First-principles data

scalar-relativistic LDA predicts that an isolated neutral Zn–Pt atom pair (lowest potential curve found, separated-atom asymptote set to zero) (remark: not checked against measurements; lacks spin-orbit coupling, which matters here) has an interaction energy (1 Å apart) of 171.9 eV, an interaction energy (1.1 Å apart) of 107.0 eV, an interaction energy (1.2 Å apart) of 66.61 eV, an interaction energy (1.3 Å apart) of 41.06 eV, an interaction energy (1.4 Å apart) of 24.70 eV and an interaction energy (1.5 Å apart) of 14.20 eV.
HSE06 on r²SCAN+rVV10 geometries predicts that tetragonal (P42/nmc) HfO2 with Gd on 3.12% of the cation sites and F on 1.56% of the anion sites (stress-free, one quasi-random Hf31GdO63F cell) (remark: not checked against measurements; 4f levels left out) has a calculated band gap (counting any defect levels) of 6.31 eV.